First-principles data

HfZrNiCo in F-43m by r2SCAN+rVV10 (remark: doubtful: a missing or small moment may come from starting with too little spin, or none) -> average DOS within approximately ±0.2 eV of the Fermi level 0.944 states/eV per atom, average Fermi velocity 3.704 10⁵ m/s
AgPbTeF in P4/nmm by DFT (r2SCAN) -> bulk modulus B 56 GPa
orthorhombic LaRu2Ga in Cmcm, orthorhombic by BLYP -> average DOS within approximately ±0.2 eV of the Fermi level 0.752 states/eV per atom
trigonal SrCu2GeSb2 in P-3m1, trigonal by WC -> average DOS within approximately ±0.2 eV of the Fermi level 0.130 states/eV per atom
monoclinic C6N6O3 in P21/c, monoclinic, at 4 GPa by r2SCAN+D3(BJ) -> first-shell N bond distance (max.) 1.371 Å, (V − V0)/V0 -16.77 %
orthorhombic CdSnZn2Te4 in Ama2, orthorhombic by MN15 (remark: doubtful: it includes the strain energy of another functional's geometry) -> energy difference ΔE with respect to the I-4 ordered configuration -0.554 meV atom⁻¹
tetragonal AgAlZrSe4 in I-4, tetragonal by SCAN -> theoretical Eg 1.83 eV
hexagonal HfNi6Zn in P-6m2, hexagonal by HISS -> theoretical Eg 0.00 eV
CsB3S5 in P1, +1.5% uniaxial strain along [100] by DFT-PBEsol -> V/N 23.1 Å³/atom
orthorhombic KMg3CdP3 in Pmm2, orthorhombic by PET-OMat-S (machine-learned potential) -> V/N 24.3 Å³/atom
rhombohedral Nb2CSe2 in R-3m, rhombohedral, started as C2/m by optB88-vdW -> average DOS within approximately ±0.2 eV of the Fermi level 0.231 states/eV per atom, relative energy E_rel (reference: P-3m1 structure) 1.93 meV atom⁻¹
rhombohedral Sc2TeS in R3m, rhombohedral, +2% biaxial strain in the (10-10) plane, other dimensions held by PET-OMat-S (machine-learned potential) -> strain energy 10.45 meV atom⁻¹, direction-averaged in-plane stress σip (positive for tension) 3.663 GPa